Calculated properties

With B3LYP-D4/C-PCM, we obtain for the second transition state in the aqueous cleavage of the Hf-O bond of Hf(OH)3-OHf(OH)3 (a cluster model of HfO2) by F⁻ (no further explicit waters, etchant at 1 mol/L, a path on which the metal first binds the new group; at this point: H transfer) a Hf-O bond distance (bond to the leaving group) of 2.120 Å and an imaginary frequency magnitude of 1299 cm⁻¹.
With B3LYP-D4/C-PCM, we obtain for the fourth transition state in the aqueous cleavage of the Hf-O bond of Hf(OH)3-OZr(OH)3 (a cluster model of doped or mixed HfO2) by H3PO4 (3 further explicit waters, etchant at 1 mol/L, a path on which the metal first binds the new group; at this point: 2 H transfers) a Hf-O bond distance (bond to the leaving group) of 2.349 Å and an imaginary frequency magnitude of 747 cm⁻¹.
With ωB97X-D3(BJ), we obtain for the gas-phase reaction HfCpCl3 + Si(OH)(NH2)3 → Hf(OSi(NH2)3)CpCl2 + HCl (second reactant: a molecular model of a silanol on nitride; surface modeled: silicon nitride) a Hf–O internuclear separation for the new bond in the first-listed product of 1.92 Å, a Hf–O Mayer bond order in the first product (new bond) of 1.09, a net atomic charge of Hf in the first product by Hirshfeld partitioning of 0.64 e, a length of the newly formed H–Cl bond in the second product of 1.28 Å and a Mayer bond order between the newly bonded H and Cl atoms in the second product of 0.99.
With ωB97X-D3(BJ), we obtain for the Hf(CH3O)4 + Si2H6 → Hf(CH3O)3(SiH3) + SiH3OCH3 silylation transition state in the gas phase (on the S = 0 spin surface) a bond-breaking Hf···O distance of 2.23 Å, a Hf–O Mayer BO (bond being broken) of 0.38, a breaking Si–Si bond length of 2.58 Å, a MBO(Si–Si) for the bond being broken of 0.65, a length of the forming Hf–Si bond of 2.82 Å and a Mayer bond order (MBO) of the Hf–Si bond being formed of 0.36.
Calculations on the fifth transition state in the aqueous cleavage of the Hf-O bond of Hf(OH)2F-OHf(OH)3 (a cluster model of HfO2) by H2O2 (keeping its O-O bond) (3 further explicit waters, etchant at 1 mol/L, a path on which the metal first binds the new group; at this point: Hf-O breaks) with B3LYP-D4/C-PCM yield a Hf-O bond distance (bond to the leaving group) of 3.130 Å and an imaginary frequency magnitude of 90 cm⁻¹.
With B3LYP-D4/C-PCM, we obtain for the third transition state in the aqueous cleavage of the Hf-O bond of Hf(OH)3-OHf(OH)3 (a cluster model of HfO2) by F⁻ (1 further explicit water, etchant at 1 mol/L, a path on which the metal first binds the new group; at this point: Hf-O breaks) a Hf-O bond distance (bond to the leaving group) of 2.881 Å and an imaginary frequency magnitude of 86 cm⁻¹.
Calculations on gaseous HfOF2 (name: difluorooxohafnium) with ωB97X-D3(BJ) yield a d(Hf–O) of 1.754 Å, a Hf(center)–F(ligand) distance of 1.941 Å, a F–Hf–F valence angle of 120 deg and a θ_F-Hf-O of 113 deg.
With ωB97X-D3(BJ), we obtain for the product-side complex on the gas-phase ligand-exchange pathway from Hf(CH3O)4 + Si2H6 to HfH(CH3O)3 + CH3OSiH2SiH3 (in the singlet electronic state) a r(Hf–O) of the scissile bond of 2.22 Å, a Hf-O MBO (bond broken on reaction) of 0.36, a r(Si–H) of the scissile bond of 4.24 Å, a Si-H MBO (bond broken on reaction) of 0.00, a r(Hf–H) for the bond made in the reaction of 1.88 Å and a MBO(Hf–H) for the bond formed during the reaction of 0.97.
Calculations on the fourth transition state in the aqueous cleavage of the Hf-O bond of Hf(OH)3-OHf(OH)3 (a cluster model of HfO2) by HF2⁻ (2 further explicit waters, etchant at 1 mol/L, a path on which the metal first binds the new group; at this point: Hf-O breaks) with B3LYP-D4/C-PCM yield a Hf-O bond distance (bond to the leaving group) of 3.314 Å and an imaginary frequency magnitude of 73 cm⁻¹.
With B3LYP-D4/C-PCM, we obtain for the second transition state in the aqueous cleavage of the Hf-O bond of Hf(OH)2F-OHf(OH)3 (a cluster model of HfO2) by H3PO4 (3 further explicit waters, etchant at 1 mol/L, a path on which the metal first binds the new group; at this point: H transfer) a Hf-O bond distance (bond to the leaving group) of 2.327 Å and an imaginary frequency magnitude of 620 cm⁻¹.
With ωB97X-D3(BJ), we obtain for the gas-phase reaction Hf(CH3O)(MeCp)2(CH3) + C6H5OH → Hf(OC6H5)(CH3O)(MeCp)2 + CH4 (second reactant: a molecular model of a phenolic hydroxyl; surface modeled: an oxidised carbon mask, or a resist) a Hf–O internuclear separation for the new bond in the first-listed product of 2.01 Å, a Hf–O Mayer bond order in the first product (new bond) of 0.87, a net atomic charge of Hf in the first product by Hirshfeld partitioning of 0.61 e, a length of the newly formed H–C bond in the second product of 1.10 Å and a Mayer bond order between the newly bonded H and C atoms in the second product of 1.00.
With B3LYP-D4/C-PCM, we obtain for the first saddle point along the Hf–O bond-breaking path for Hf(OH)3-OHf(OH)3 (HfO2 cluster model) + F⁻ in water (3 further explicit waters, etchant at 1 mol/L, a path on which the metal first binds the new group; at this point: Hf-F forms) a Hf-O bond distance (bond to the leaving group) of 2.137 Å, an imaginary frequency magnitude of 66 cm⁻¹, a length of the forming Hf–F bond of 3.528 Å and an angle between the incoming and leaving groups at the reaction center of 74 deg.
With ωB97X-D3(BJ), we obtain for the gas-phase reaction HfCpCl3 + Si(OH)(CH3)(OSiH3)2 → Hf(OSi(CH3)(OSiH3)2)Cl3 + CpH (second reactant: a molecular model of a silanol beside a methyl; surface modeled: a low-k organosilicate) a Hf–O internuclear separation for the new bond in the first-listed product of 1.91 Å, a Hf–O Mayer bond order in the first product (new bond) of 1.11, a net atomic charge of Hf in the first product by Hirshfeld partitioning of 0.69 e, a length of the newly formed H–C bond in the second product of 1.11 Å and a Mayer bond order between the newly bonded H and C atoms in the second product of 0.92.
Calculations on gaseous Hf(OiPr) (name: isopropoxohafnium) with ωB97X-D3(BJ) yield a d(Hf–O) of 1.873 Å.